Computed values

1. 4H-SiC(0001), with one OH on each top Si atom, ordered monolayer of the aminosilane C8H21NSi (O-H* + R-SiMe2(NMe2) → O-SiMe2R* + HNMe2, R = butyl): optB88-vdW on rev-vdW-DF2 geometries (remark: this kind of calculation missed its lab check; on the hexagonally stacked one of this polytype's two terraces; at one density or more, the reference surface relaxed to a lower form) surface coverage that minimizes the energy per molecule (out of 2.04, 2.44 and 3.05) 2.04 molecules/nm²